Simulation summary

compound  space group  system  theory  γ$_{surf}$ [J m⁻²]
Mg$_2$Si$_2$AsP$_3$  C2  (3 0 $\bar{1}$) surface  r²SCAN  0.86
HgTeO3  P-1  (011) surface  r²SCAN  0.23
CdPbAg$_2$Te$_3$S  Cm  (2 2 $\bar{1}$) surface  r²SCAN+rVV10  0.40
SnZnNa$_2$S$_4$  I$\bar{4}$  (1 0 1) surface  r²SCAN  0.44